DFT results

SrCaAg2O4 (P-1) was studied in DFT (LDA), where its mean electron mass equals 0.33 m_e. A (110)-oriented surface of Li₂SiO₃ (Cmc2₁) (film thickness 4.7 Å) was studied in DFT (r2SCAN), where its mean distance to the nearest neighbour equals 1.683 Å, its distance between the film's outermost nuclei equals 4.733 Å and its shortest distance between two atoms equals 1.572 Å.